DFT results

triclinic C6H10N4O (space group P-1) | PBEsol+D3(BJ) (remark: doubtful) | hole effective mass (harmonic mean over directions): 5.115 m_e
Sn5Se2I6 (space group C2/m), on the lattice of Pb5Se2I6 | rev-vdW-DF2 | hole effective mass (harmonic mean over directions): 1.143 m_e
tetragonal Cs2Eu2AsSb (space group P4mm) | PBEsol+D3(BJ)+U+SOC | hole effective mass (harmonic mean over directions): 0.933 m_e | maximum site-projected spin moment: 6.721 μB | maximum absolute local orbital moment: 0.024 μB
orthorhombic cadmium zinc telluride CdZnTe2 (space group Pna21), -3.6% uniaxial strain parallel to [001] | DFT-r2SCAN | hole effective mass (harmonic mean over directions): 0.235 m_e | energy relative to the unstrained structure: 9.566 meV per atom | uniaxial stress (tension positive): -2.552 GPa